Computed values

At the r2SCAN+U level, Ba₂Mn₃O₈ (space group C2/m) shows a C46 of 1.0 GPa.